DFT results

Zr5Ti7O24 (Pc), Ti_i; r²SCAN with HSE06 band edges (remark: further charges may be stable); transition level above valence band (+4/+3) 3.53 eV; transition level below conduction band (+4/+3) 1.31 eV; transition level above valence band (+3/+2) 3.60 eV; transition level below conduction band (+3/+2) 1.24 eV; transition level above valence band (+2/+1) 3.98 eV; transition level below conduction band (+2/+1) 0.85 eV
half-Heusler TaPtGa, Sn_Ga; r²SCAN with HSE06 band edges (remark: further charges may be stable); transition level above valence band (+1/0) 1.62 eV; transition level below conduction band (+1/0) 0.01 eV
zinc-blende SiGe (F-43m), interstitial O next to interstitial O, an ordered alloy; hybrid DFT (HSE06) (remark: O_i–O_i(+2) can rearrange into a lower defect; the host may rearrange around O_i–O_i(+2); at or just beyond a band edge in HSE06); transition level above valence band (+2/0) -0.10 eV; transition level below conduction band (+2/0) 1.19 eV
SbAsTeSe2 (R3m), V_Sb; hybrid DFT (HSE06); transition level above valence band (0/-1) 0.00 eV; transition level below conduction band (0/-1) 0.48 eV; transition level above valence band (-1/-2) 0.00 eV; transition level below conduction band (-1/-2) 0.48 eV; transition level above valence band (-2/-3) 0.00 eV; transition level below conduction band (-2/-3) 0.48 eV
RbH2PO2 (Pnma), interstitial H; r²SCAN with HSE06 band edges; transition level above valence band (+1/-1) 4.31 eV; transition level below conduction band (+1/-1) 2.47 eV
AgZn2GaO4 (I-42m), V_Ag; DD-RSH-CAM (remark: further charges may be stable); transition level above valence band (0/-1) 1.09 eV; transition level below conduction band (0/-1) 1.62 eV
ordered CdSnAs0.5P1.5 (C2), V_Cd; r²SCAN+rVV10 with HSE06 band edges (remark: further charges may be stable); transition level above valence band (0/-2) 0.45 eV; transition level below conduction band (0/-2) 0.51 eV
MgZnO2 (P3m1), Al on Mg's site; r²SCAN with HSE06 band edges; transition level above valence band (+1/0) 3.46 eV; transition level below conduction band (+1/0) 0.08 eV
alpha-Al2O3 (R-3c), Mg on Al's site next to Mg on Al's site; hybrid DFT (HSE06); transition level above valence band (+1/0) 0.18 eV; transition level below conduction band (+1/0) 7.93 eV; transition level above valence band (0/-1) 0.85 eV; transition level below conduction band (0/-1) 7.25 eV; transition level above valence band (-1/-2) 1.31 eV; transition level below conduction band (-1/-2) 6.79 eV
ordered Mg0.25Zn0.75S (P-43m), Al_Zn; DD-RSH-CAM; transition level above valence band (+1/0) 4.32 eV; transition level below conduction band (+1/0) 0.05 eV; transition level above valence band (0/-1) 4.34 eV; transition level below conduction band (0/-1) 0.03 eV
SrCuScS3 (Cmcm), Mg on Cu's site; hybrid DFT (HSE06); transition level above valence band (+1/0) 1.85 eV; transition level below conduction band (+1/0) 0.04 eV
monoclinic zirconia, V_O-Cl_O pair; DFT (r2SCAN); transition level above valence band (+3/+2) 3.01 eV; transition level above valence band (+2/+1) 3.37 eV; transition level above valence band (+1/0) 3.93 eV; transition level above valence band (0/-1) 4.18 eV; transition level above valence band (-1/-2) 4.30 eV
wurtzite cadmium sulfide (P63mc), P_S; r²SCAN+rVV10 with HSE06 band edges (remark: further charges may be stable); transition level above valence band (+3/0) 0.34 eV; transition level below conduction band (+3/0) 1.89 eV; transition level above valence band (0/-1) 0.86 eV; transition level below conduction band (0/-1) 1.37 eV; vs lab value: CdS (P63mc): defect level above the valence band = 600 meV (for P, acceptor, deeper of two listed levels), defect level above the valence band = 120 meV (for P, acceptor, shallower of two levels)
GeSeS (P21/c), S_Ge; r²SCAN+rVV10 with HSE06 band edges (remark: further charges may be stable); transition level above valence band (+2/+1) 0.75 eV; transition level below conduction band (+2/+1) 1.86 eV; transition level above valence band (+1/0) 0.76 eV; transition level below conduction band (+1/0) 1.85 eV
Ba2AgSb (Fm-3m), Te on Sb's site; r²SCAN+rVV10 with HSE06 band edges; transition level above valence band (+1/0) 0.47 eV; transition level below conduction band (+1/0) 0.00 eV
La2ScAlO6 (P21/c), N_O, Wyckoff position 4e at (0.33, 0.23, 0.04); hybrid DFT (HSE06) (remark: further charges may be stable); transition level above valence band (+3/+2) 1.38 eV; transition level below conduction band (+3/+2) 4.52 eV; transition level above valence band (+2/0) 1.52 eV; transition level below conduction band (+2/0) 4.39 eV; transition level above valence band (0/-1) 2.04 eV; transition level below conduction band (0/-1) 3.86 eV
β-silicon nitride, Hf_Si-Hf_Si pair; PBE0 (remark: some electrons of Hf_Si–Hf_Si(-3) may be the host's own); transition level above valence band (-2/-3) 6.01 eV
K4Er3ScO8 (R-3m), Zr_Sc; DD-RSH-CAM (remark: further charges may be stable; 4f levels left out); transition level above valence band (+1/0) 6.34 eV; transition level below conduction band (+1/0) 0.97 eV
ScTiSbO6 (P-31c), V_Ti; r²SCAN with HSE06 band edges; transition level above valence band (+1/-1) 1.50 eV; transition level below conduction band (+1/-1) 2.94 eV; transition level above valence band (-1/-2) 1.54 eV; transition level below conduction band (-1/-2) 2.90 eV; transition level above valence band (-2/-4) 2.02 eV; transition level below conduction band (-2/-4) 2.42 eV
tetragonal silver gallium sulfide, S_i; DD-RSH-CAM; transition level above valence band (+1/0) 0.69 eV; transition level below conduction band (+1/0) 2.14 eV
Ga2SiSe (I-42d), N_Se; r²SCAN with HSE06 band edges; transition level above valence band (0/-1) 0.03 eV; transition level below conduction band (0/-1) 1.72 eV
CsCdAsSe3 (P21/c), V_Cd; hybrid DFT (HSE06); transition level above valence band (+2/0) 0.52 eV; transition level below conduction band (+2/0) 2.31 eV; transition level above valence band (0/-2) 1.51 eV; transition level below conduction band (0/-2) 1.32 eV
Cu2MoO4 (Fddd), interstitial O; r²SCAN with HSE06 band edges (remark: further charges may be stable); transition level above valence band (-1/-2) 1.68 eV; transition level below conduction band (-1/-2) 0.86 eV
Al2Te5 (C2/m), Sb_Te, site 2a: 0 0 0; DD-RSH-CAM; transition level above valence band (+1/0) 0.62 eV; transition level below conduction band (+1/0) 0.85 eV; transition level above valence band (0/-1) 0.80 eV; transition level below conduction band (0/-1) 0.67 eV
mercury telluride (HgTe) (P3221), In_Hg; hybrid DFT (HSE06); transition level above valence band (+1/0) 0.95 eV; transition level below conduction band (+1/0) 0.00 eV
2H-copper indium oxide (P63/mmc), O_i; r²SCAN with HSE06 band edges; transition level above valence band (+1/0) 0.59 eV; transition level below conduction band (+1/0) 1.09 eV
Ba4SrO5 (I4/m), Pr on Sr's site; r²SCAN with HSE06 band edges (remark: 4f levels left out); transition level above valence band (+1/0) 3.49 eV; transition level below conduction band (+1/0) 0.00 eV
ordered Mg0.2Cd0.8Se (I-4), V_Se, Wyckoff 2c, x = 0, y = 0.5, z = 0.25; hybrid DFT (HSE06) (remark: further charges may be stable); transition level above valence band (+2/0) 1.31 eV; transition level below conduction band (+2/0) 0.63 eV
carbon (C) (Fd-3m), S_C-P_C pair; hybrid DFT (HSE06); transition level above valence band (+2/+1) 2.18 eV; transition level below conduction band (+2/+1) 3.12 eV; transition level above valence band (+1/-1) 3.85 eV; transition level below conduction band (+1/-1) 1.45 eV; transition level above valence band (-1/-2) 5.19 eV; transition level below conduction band (-1/-2) 0.11 eV
tetragonal lead(II) oxide, O_i; hybrid DFT (HSE06) (remark: further charges may be stable); transition level above valence band (0/-2) 1.41 eV; transition level below conduction band (0/-2) 0.55 eV
barium hexafluoroplumbate (BaPbF6) (R-3), S_F; r²SCAN with HSE06 band edges (remark: further charges may be stable); transition level above valence band (+3/+2) 2.69 eV; transition level below conduction band (+3/+2) 2.68 eV; transition level above valence band (+2/+1) 3.33 eV; transition level below conduction band (+2/+1) 2.04 eV; transition level above valence band (+1/0) 3.37 eV; transition level below conduction band (+1/0) 1.99 eV
K3AlP2 (P-1), C_P, lattice site 2i, frac. coords [0.28, 0.78, 0.86]; r²SCAN+rVV10 with HSE06 band edges; transition level above valence band (0/-1) 1.38 eV; transition level below conduction band (0/-1) 0.03 eV